DFT results

Fe₂RuV (space group P4/mmm, no. 123) / PET-OMat-S (machine-learned potential) / volume: 12.2 Å³/atom
RuNi3Si2 (space group P-6m2) / DFT (PBEsol) / volume: 11.4 Å³/atom
Al₅Ni₂Ti (space group Cm, no. 8) / HSE12s / theoretical band gap: 0.00 eV
CrHgTe4 (space group P2/m) / r2SCAN meta-GGA (remark: doubtful: it includes the strain energy of another functional's geometry) / formation energy: -0.14 eV/atom
Cs2RbIrO6 (space group Fm-3m) / SOGGA11-X / volume: 19.2 Å³/atom
VTaCuO₆ (space group P1, no. 1) / r2SCAN meta-GGA (remark: not the ground state) / largest spin moment on one atom: 0.661 μB
Au2NiSn (space group P4/mmm) / HSE06 hybrid DFT / bulk modulus: 137 GPa
Pd₅Co₃ (space group P4/mmm, no. 123) / DFT-LDA / density of states within about 0.2 eV of the Fermi level: 1.045 states/eV per atom / spin polarisation near the Fermi level: -67.73 % / shear modulus (Hill average): 99.91 GPa / Young's modulus (Hill average): 262.1 GPa / elastic constant C11: 396.6 GPa / elastic constant C12: 113.2 GPa